Calculated properties

## As_2O≡Ga• centre near the interface of Al2O3 on cation-terminated In0.5Ga0.5As(001), 0.5 Å into the In0.5Ga0.5As from interface 1, the upper cation-terminated (001) face of In0.5Ga0.5As against Al2O3, total charge 0, reaction: Ga• + H2 → Ga-H + H
HISS results
remark: one path at one site in one model; not checked against measurements
ΔE of reaction, isolated reactants to isolated products: 1.35 eV

## monoclinic zirconia [P2_1/c, No. 14], F–Ca defect pair (FO–CaZr), charge 0, spin 1/2, on the O site with 3 Zr at a mean 2.09 Å, about C1 symmetry, nucleus: Zr with 7 O at 2.05 to 2.30 Å, 4.03 Å from the atom with the most spin
DD-PBE0 on HSE06 geometries results
remark: this charge is never the stable one; the sign means little, as η is near 1
CQ(⁹¹Zr): 25.1 MHz

## sublimation 1/2 Zn2(C7H14NS2)4(s) → ZnC14H28N2S4(g) (C7H14NS2 has SMILES CCCCN(CC)C(=S)[S-]), molecular crystal, space group Pbca, 4 formula units per primitive cell, an ordered model of a disordered crystal
r2SCAN-D4//rev-vdW-DF2 results
remark: the same calculation in rev-vdW-DF2 missed its lab check on differences between like compounds
E_sub (no ZPE or thermal corrections): 158.0 kJ mol⁻¹
approximate solid-to-gas enthalpy change at 298 K (static energy change − 2RT): 153.0 kJ mol⁻¹

## wurtzite GaN [P63mc], Mg on Ga's site next to Mn on Ga's site, charge -1, Cs symmetry
r²SCAN results
average distance between the defect Mg atom and 4 neighboring N atoms: 2.044 Å
net integrated spin magnetization: 4 Bohr magnetons